Simulation summary

TiAl2 (space group Fm-3m) | PBE | frequency of the lowest Γ-point optical mode (negative values denote imaginary frequencies) 233.8 cm^-1
W2Mo3 (space group R-3m), at 10 GPa | rSCAN | atomic volume 15.6 Å3/atom
In4SbAs3 (space group P-43m) | PBEsol | calculated density 5.615 g/cm³ | mean distance to the closest neighbouring atom 2.671 Å | a 6.200 Å | avg. NN distance at the Sb site (4 neighbors) 2.772 Å
Pt3PdGeSi3 (space group Pm) | SevenNet-0 (machine-learned potential) | E_f -0.62 eV/atom
Mn5Si3-type pentaniobium trisilicide | LDA (remark: doubtful: the average over energy may be far from the value at the Fermi level itself, and can even change the other way) | near-Fermi-level density of states (DOS, window half-width ≈ 0.4 eV) 0.692 states/eV per atom
ScAlN2 (space group P4/mmm) | PBE | calculated minimum direct band gap 0.753 eV
In2GeSiO7 (space group Cm) | HSE06@PBE | calculated energy band gap 4.16 eV
HfGeO4 (hafnium germanate) (space group Cmmm) | LDA (remark: doubtful: it includes the strain energy of another functional's geometry) | E_f -3.00 eV/atom